Calculated properties

In7P2Sb5 in Cm, #8 | GGA-PBEsol | theoretical HOMO-LUMO energy gap ΔE_HL: 0.000 eV